{"compound": "orthorhombic HfO2 (hafnia)", "space_group": "Pca21, #29", "system": "Si-for-Hf substitution adjacent to a Sc-for-Hf substitution (Si_Hf–Sc_Hf), charge -2, spin 1/2, about C1 symmetry, nucleus: O with 1 Si at 1.69 Å, 1 Sc at 2.13 Å and 1 Hf at 2.17 Å, 1.69 Å from the atom with the most spin", "method": "DFT-HSE06", "remark": "the electron may be partly the host's own", "isotropic ¹⁷O HFCC [MHz]": -47.4, "axial component of the ¹⁷O hyperfine tensor, (A∥ − A_iso)/2 [MHz]": -8.72, "spin density integrated over the atom's Voronoi cell [electrons]": 0.053, "s-projected spin magnetization within the atom's PAW sphere [electrons]": 0.005, "l = 1 component of the spin population in the atom's PAW sphere [electrons]": 0.037}
{"compound": "an extra Sc atom in porous organosilicate glass (SiCOH) with two methyl groups to three Si", "system": "charge +1, Fermi level at mid-gap, mean over cells' lowest sites", "method": "HSE06 on r2SCAN geometries", "remark": "not checked against measurements; the glass is a bond-switching model", "incorporation energy relative to an isolated Sc atom [eV]": -4.40}
{"compound": "the reactant complex of the gas-phase ligand exchange AlH(CH3CH(CH3)O)(CH3) + BH3 → AlH2(CH3CH(CH3)O) + BH2CH3", "system": "singlet", "method": "ωB97X-D3(BJ)", "r(B–C) for the bond made in the reaction [Å]": 3.56, "Mayer bond order (MBO) of the B–C bond created during the reaction": 0.00}
{"compound": "Si(001)-2×1 surface without adsorbates", "system": "band of the symmetric Si-H stretch of SiH2 bonded to C and Ge (one mode per cell) at the reacting site after the step SiH3CH3(g) → SiH2CH3* + H* (at neighbouring atoms of two dimers in one row (bare Si and bare Ge)), 2.4 nm² cell", "method": "r2SCAN+rVV10", "remark": "not checked against measurements; the product may have lower forms", "I_IR per cell (E ⊥ surface) [km/mol]": 29}
{"compound": "Hf(MeCp)2(NH2) adsorbed on Hf/N-terminated HfN(100)", "method": "optB88-vdW//rev-vdW-DF2", "remark": "the same calculation in rev-vdW-DF2 missed its lab check", "formation energy taking Hf(s), CH4(g), NH3(g) and H2(g) as the reference states [eV]": 8.03}
{"compound": "C on Si's site near the interface of SiO2 on 4H-SiC(11-20)", "system": "2.0 Å into the amorphous SiO2 from interface 2, at a site bonded to 1 C + 3 O", "method": "DFT-HSE06", "remark": "one site in one model", "net spin magnetic moment in charge state -2 [Bohr magnetons]": 0.00, "shortest bond length of the C atom, to O, charge state -2 [Å]": 1.290, "IAO charge of the C atom, charge state -2 [e]": 0.24}
{"compound": "a-In-Ga-O (cation ratio In:Ga = 1:1)", "system": "In atom (bonded to 6 O; to 5 O without the defect; 3.59 Å from the defect) at an O vacancy (charge +2; the missing O was bonded to 1 In and 2 Ga; nearest metals Ga at 1.9 Å, Ga at 2.1 Å, In at 2.4 Å, In at 3.4 Å and In at 3.6 Å)", "method": "DFT-r2SCAN", "remark": "such values missed their lab check, which had only other elements; a learned potential made the glass", "¹¹⁵In nuclear quadrupole coupling constant (C_Q) [MHz]": -264, "quadrupolar asymmetry parameter η_Q": 0.23}
{"compound": "amorphous InGaZnO_x (In/Ga/Zn molar ratio 1/3/2)", "system": "In atom (bonded to 6 O at 2.09 to 2.47 Å), defect-free, quenched sample 6", "method": "DFT-r2SCAN", "remark": "such values missed their lab check, which had only other elements; a learned potential made the glass", "¹¹⁵In nuclear quadrupole coupling constant (C_Q) [MHz]": 252, "quadrupolar asymmetry parameter η_Q": 0.18}
{"compound": "Hf0.5Zr0.5O2(100) thin-film capacitor (tetragonal P42/nmc phase, Pt(110) electrodes, short-circuited)", "system": "8 cation planes thick, ordered alloy, clamped to the polar phase's lattice, pseudocubic indices, fourfold axis in the plane along the polar phase's long axis, fcc Pt strained to fit the film, abrupt single-domain model", "method": "r2SCAN+rVV10", "remark": "not checked against measurements; the electrode is strained by up to 5.7%; an electrode reconstructed", "magnitude of the film's internal electric field along the surface normal [MV/cm]": 0.2}
{"compound": "magnesium substituting for hafnium near the interface of amorphous HfO2 on amorphous InGaZn4O7", "system": "0.7 Å into the amorphous HfO2 from interface 1, at a site bonded to 5 O", "method": "DFT-HSE06", "remark": "one site in one model; involves a charge at which the stack's own anions bond to each other; this method missed its lab check", "effective Hubbard correlation energy U of the defect at charge 0 [eV]": 0.65}
{"compound": "a-In-Zn-O (cation ratio In:Zn = 1:2)", "system": "O atom (bonded to 1 In and 3 Zn; 2.67 Å from the defect) at an O vacancy holding one H (charge -1; as H on metal; the missing O was bonded to 2 In and 2 Zn; nearest metals In at 1.9 Å, Zn at 2.1 Å, Zn at 2.1 Å, In at 2.2 Å and Zn at 3.5 Å)", "method": "DFT-r2SCAN", "remark": "such values missed their lab check; a learned potential made the glass; it may ionize in a larger cell; metals trap two of the electrons, and in HSE06 such forms are almost never as stable as charge +1", "C_Q (e²qQ/h) of ¹⁷O [MHz]": -4.23, "quadrupolar asymmetry parameter η_Q": 0.45}
{"compound": "wurtzite zinc oxide", "system": "Si-for-Zn substitution adjacent to a Cu-for-Zn substitution (Si_Zn–Cu_Zn), charge +2, spin 1/2, about C1 symmetry, nucleus: O with 1 Si at 1.64 Å and 2 Zn at 2.07 to 2.09 Å, 2.51 Å from the atom with the most spin", "method": "r2SCAN on HSE06 geometries", "remark": "in a test radical the isotropic part was over 25% off the all-electron value", "isotropic ¹⁷O HFCC [MHz]": 3.75, "axial component of the ¹⁷O hyperfine tensor, (A∥ − A_iso)/2 [MHz]": -0.20}
{"compound": "monoclinic Al7 B1 N8", "space_group": "Cm, #8", "system": "Cl in an interstitial position (Cl_i), an ordered alloy", "method": "DD-RSH-CAM", "remark": "a lower state may be missing; the carriers may be the host's own; a charge may not be stable; this method missed its lab check", "E(−/3−) - E_VBM [eV]": 5.53, "E_CBM - E(−/3−) [eV]": 0.36}
{"compound": "thermal ALD of MoSi2 on Si-terminated hexagonal MoSi2(10-11) from MoCl4, then Si3H8", "system": "doses: 10 Pa for 2 s then 100 Pa for 10 s, with 5 s purges", "method": "a mean-field microkinetic model on r2SCAN+rVV10//rev-vdW-DF2 (worse than guessing on published processes)", "remark": "this model missed its lab check; some by-products' volatility is assumed; saturation is unsure, as dense layers rebuild the surface; self-limited growth; the amount may depend on the film's assumed reach", "net Mo deposition per ALD cycle at 400 °C [atoms/nm²]": 11, "net Si deposition per ALD cycle at 400 °C [atoms/nm²]": 22}
{"compound": "alpha-cristobalite SiO2 (101) surface carrying 4.9 × 10¹⁴ single silanols/cm²", "system": "band of the umbrella of CH3 bonded to Si (2 modes per cell) at the reacting site after the step O-H* + SiMe3(NC4H8) → O-SiMe2(NC4H8)* + CH4, 1.6 nm² cell", "method": "DFT-PBEsol", "remark": "not checked against measurements; the product may have lower forms; rough, from few k-points", "IR band intensity per simulation cell (sum over both field directions parallel to the surface) [km/mol]": 69}
{"compound": "amorphous InGaZnO4 with 6.9 OH per nm²", "system": "band of the Ga-O stretch of OH bonded to Ga (2 modes per cell) at the reacting site after the step O-HfCl3* + H2O → O-HfCl2(OH)* + HCl (earlier: HfCl4 binds at O-H and loses Cl as HCl), 1.2 nm² cell", "method": "DFT-PBEsol", "remark": "not checked against measurements; one small patch, and a learned potential made the glass; other bonds also changed, which the equation doesn't show; the product may have lower forms", "I_IR per cell (E ⊥ surface) [km/mol]": 16}
{"compound": "dissociation of adsorbed H2O2 into adsorbed OOH and H on the Rh(111) surface precovered with 1.9 MeCp ligands per nm²", "system": "1.57 nm² cell", "method": "harmonic transition-state theory on RPBE//rev-vdW-DF2", "remark": "any barrier to entering the layer is left out", "log₁₀ of the reaction probability per gas-surface collision at 300 °C, without blocking by the layer": -6.8}
{"compound": "amorphous InGaZnO_x (In/Ga/Zn molar ratio 1/4/1)", "system": "O atom (bonded to 2 Ga and 1 Zn; 2.90 Å from the defect) at an O vacancy holding two H (charge 0; as two H on metals; the missing O was bonded to 1 In, 1 Ga and 1 Zn; nearest metals Ga at 1.7 Å, Zn at 2.1 Å, In at 2.3 Å, Ga at 3.3 Å and Ga at 3.7 Å)", "method": "DFT-r2SCAN", "remark": "such values missed their lab check; a learned potential made the glass", "C_Q (e²qQ/h) of ¹⁷O [MHz]": 6.42, "quadrupolar asymmetry parameter η_Q": 0.34}
{"compound": "gaseous SbH(NEtMe)2⁻", "system": "doublet, anion of: bis(ethylmethylamido)hydridoantimony", "method": "ωB97X-D3(BJ)", "remark": "the ion is at best metastable", "zero-point vibrational energy [eV]": 6.113}
{"compound": "monoclinic ZrO2", "space_group": "P21/c", "system": "C on O's site next to Nb on Zr's site, charge 0, spin 1/2, on the O site with 4 Zr at a mean 2.21 Å, about C1 symmetry, nucleus: O with 3 Zr at 2.05 to 2.17 Å, 2.95 Å from the atom with the most spin", "method": "DFT-HSE06", "remark": "this charge is never the stable one", "¹⁷O HFC principal value A_ii (lowest in magnitude) [MHz]": -3.27, "¹⁷O principal hyperfine coupling constant (middle by magnitude) [MHz]": -3.38, "principal component of A(¹⁷O) with the largest absolute value [MHz]": -13.5, "core spin-polarisation contribution to A_iso(¹⁷O) [MHz]": 2.61}
{"compound": "H diffusion along the (10-12)[1-210] symmetric tilt grain boundary in hcp Ru", "method": "RPBE", "remark": "the same calculation in r2SCAN missed its lab check", "relative energy of substitutional H, referenced to the most stable H state there [eV]": 1.18, "energy of the H interstitial relative to the lowest-energy H configuration there [eV]": 0.00}
{"compound": "amorphous In-Ga-Zn oxide (In:Ga:Zn = 10:1:1)", "system": "In atom (bonded to 4 O; to 5 O without the defect; 2.56 Å from the defect) at an O vacancy holding one H (charge -1; as H on metal; the missing O was bonded to 4 In; nearest metals In at 1.7 Å, In at 1.9 Å, In at 2.6 Å, In at 2.6 Å and In at 4.0 Å)", "method": "LAK on r2SCAN geometries", "remark": "such values missed their lab check, which had only other elements; a learned potential made the glass; it may ionize in a larger cell; metals trap two of the electrons, and in HSE06 such forms are almost never as stable as charge +1; the sign means little, as η is near 1", "¹¹⁵In nuclear quadrupole coupling constant (C_Q) [MHz]": 235}
{"compound": "hexagonal NbSi2 (niobium disilicide)", "space_group": "P6222, #180", "system": "Cu impurity, rich limits set by the pure elements or spontaneous vacancies, ignoring other compounds", "method": "DFT-r2SCAN", "remark": "this method missed its lab check; this route is in doubt", "equilibrium activation energy for diffusion by the Nb vacancy mechanism, relative to its most stable site (Nb-rich limit) [eV]": 11.54, "activation energy for Nb-vacancy-mediated diffusion at equilibrium under Si-rich conditions, referenced to the most stable site [eV]": 7.53}
{"compound": "reaction Ir(C2H4)2(acac)* → Ir(CH3C(O)CC(CH3)O)(C2H4)2* + H* on Ir(111) precovered with 5.6 NH per nm²", "system": "1.61 nm² cell, acac: acetylacetonate", "method": "RPBE//rev-vdW-DF2", "remark": "the layer has a lower arrangement that the search missed; the layer rearranges into a higher form than its reference, and a lower one may exist; the search may have missed a lower arrangement of the layer; the reactant is unbound in this method, so this means little", "forward barrier E_a,fwd, referenced to the adsorbed reactant [eV]": 1.14}
{"compound": "a single W adatom on one layer of pseudomorphic Ru on Pt(111)", "method": "DFT-PBEsol", "remark": "the added element's arrangement is assumed", "E(hcp) − E(fcc) [eV]": -0.128}
{"compound": "a-SiO2/a-InGaZnO4 stack", "system": "O atom (bonded to 2 Zn at 1.98 to 2.00 Å and 2 In at 2.19 Å; 2.7 Å from the defect's centre; 6.4 Å into the amorphous InGaZnO4 from the interface) at interstitial O (charge -2; 4.4 Å into the amorphous InGaZnO4 from the interface) in a stack", "method": "r2SCAN ΔSCF on HSE06 geometries", "remark": "atoms' shifts narrowly missed their lab check; one small model of the interface; atoms move off their sites; not converged with the cell's size", "O 1s BE shift vs. the same atom without the defect [eV]": -0.52}
{"compound": "hydroxylated α-Al2O3(1-102), with 4.1 terminal OH and 4.1 bridging OH per nm², after replacing 8.2 OH per nm² by Cl", "system": "reaction OH(surface) + HCl(g) → Cl(surface) + H2O(g), 1.22 nm² cell", "method": "HSE06//r2SCAN+rVV10", "remark": "not checked against measurements; a rebuilt layer, which a real surface needn't reach; the starting surface has a lower form", "average ΔE of reaction over the coverage range from zero to the present coverage [eV]": 0.26, "average reaction energy from 5.8 per nm² to this coverage [eV]": 0.71}
{"compound": "H diffusion along the coherent interface of Ir(111) with Ru(0001)", "system": "matched at 1:1 surface cells, rotated by 0°, Ru strained by 0.5% and 0.5%", "method": "DFT-PBEsol", "remark": "the same calculation in r2SCAN missed its lab check; an idealized interface; the defect probably lies lower away from the interface", "activation energy Q for diffusion parallel to [-101], incl. any defect formation [eV]": 0.47, "activation energy Q for diffusion parallel to [1-21], incl. any defect formation [eV]": 0.47, "activation energy in the easiest direction minus the bulk value [eV]": 0.04, "Q_gb − Q_v + E_seg (minimum over directions, E_seg < 0 for segregation) [eV]": -0.31}
{"compound": "bare InP(110)", "system": "reaction NH3(g) → NH2* + H* (dissociative adsorption; NH2 goes to the In atom and H to the P atom) at two bonded surface atoms (bare In and bare P), 1.47 nm² cell", "method": "r2SCAN+rVV10", "remark": "its k-points omit Γ, so the gap may be too wide", "theoretical thin-slab band gap with surface states for the starting surface [eV]": 1.96, "theoretical thin-slab band gap including surface states with the products adsorbed [eV]": 1.75}
{"compound": "amorphous Al2O3 on amorphous InGaZnO4", "system": "Zn atom (bonded to 4 O at 1.97 to 2.03 Å; 1.9 Å from the defect's centre; 4.1 Å into the amorphous InGaZnO4 from the interface) at an O vacancy (charge +2; 3.9 Å into the amorphous InGaZnO4 from the interface) in a stack", "method": "DFT-HSE06", "remark": "one small model of the interface; includes a wider rearrangement of the stack; an unsure alignment", "q_Zn (IAO, ground state) [e]": 1.54}
{"compound": "freestanding (011)-oriented monoclinic Hf0.5Zr0.5O2 (P21/c) thin film with a thickness of 8 cation layers", "system": "Hf and Zr in alternate planes, with 3 HCl taken up on each face per 38 Å² cell", "method": "r2SCAN+rVV10", "remark": "not checked against measurements", "tensile (+) or compressive (−) surface stress along the cell's 5.11 Å axis [N/m]": -2.41, "τ_⊥ (surface stress normal to the 5.11 Å cell edge, tension positive) [N/m]": -0.36, "absolute shear surface stress along the 5.11 Å lattice vector [N/m]": 0.82}
{"compound": "the reaction MoO2(acac)2* → MoO2(acac)* + acac* on Mo(110) precovered with 9.1 NH per nm²", "system": "1.75 nm² cell, acac: acetylacetonate", "method": "harmonic transition-state theory on r2SCAN+rVV10//rev-vdW-DF2", "remark": "the same calculation in rev-vdW-DF2 missed its lab check on clean surfaces' barriers; the layer rearranges into a higher form than its reference, and a lower one may exist; the layer has a lower arrangement that the search missed; the barrier may be too high, as the path starts above the reactants' lowest state; only an estimate, as no saddle converged; may be too fast, as any rise to the separated fragments isn't counted", "200 °C forward rate constant, log10(k/s⁻¹)": -12.4, "300 °C forward rate constant, log10(k/s⁻¹)": -7.7, "400 °C forward rate constant, log10(k/s⁻¹)": -4.4}